First-principles data

compound & system & functional & remark & result \\
\hline
tetragonal (P42/nmc) Hf0.25Zr0.75O2 with Sc on 12.5% of the cation sites and compensating vacancies on 3.12% of the O sites & stress-free, one quasi-random Zr21Hf7Sc4O62 cell & r²SCAN+rVV10 & - & average Bader charge per Sc atom 2.13 e; average Bader charge per Zr atom 2.70 e; average Bader charge per Hf atom 2.73 e; average Bader charge per O atom -1.36 e \\
the reaction Ni(iPr-dad)2* → Ni(CH3CH(CH3)NCHCHNC(CH3)CH3)(iPr-dad)* + H* on Ni/Si-terminated NiSi(111) precovered with 2.6 H per nm² & 1.54 nm² cell, iPr-dad: 1,4-diisopropyl-1,4-diazabutadiene & r²SCAN+rVV10//rev-vdW-DF2 & the same calculation in rev-vdW-DF2 missed its lab check on clean surfaces' barriers; any barrier to entering the layer is left out & E$_{TS}$ relative to the gas-phase reactant -1.33 eV \\